Calculated properties

Compound; Space group; System; Functional; net magnetization [μB/atom]
Li₃SbNi₂O₆ (010); #12; 8.9 Å thin film; r2SCAN; 0.33
Fe₃In (101̄0); #194; 9.3 Å thin film; r2SCAN; 1.99